{"formula": "SrMg4Pt2", "sg": "P42/mnm", "xc": "r²SCAN", "5d-projected electron count per Pt site in the occupied bands": 9.5, "occupied Pt 5d band center relative to the Fermi level [eV]": -3.09}